DFT results

At the PBEsol level, B on the Si site at the coincidence interface between B20 CoSi(001) and N-terminated TiN(111) (1 solute per 1.15 nm², 6:15 surface unit cell match, twist angle 0°, TiN strain 1.5% and -2.4%) (remark: the same calculation in r2SCAN missed its lab check; an idealized interface, with no sites tried inside the TiN; the interface was relaxed in a higher electronic state) shows a ΔW_sep per solute atom (Rice-Wang), solute on the CoSi fracture surface, negative for embrittlement of 0.41 eV.
According to PBEsol, titanium substituted for nickel at the coincidence-site-lattice (CSL) interface of NiAl(110) and Ru(0001) (0.93 nm² of interface per solute atom, supercell with 8:15 surface cells, rotation angle 30°, in-plane strains in Ru of -0.2% and -2.2%) (remark: the same calculation in r2SCAN missed its lab check; an idealized interface, with no sites tried inside the Ru; the conductor would break within itself first) has a ΔW_sep per solute atom (Rice-Wang), solute on the NiAl fracture surface, negative for embrittlement of 1.00 eV.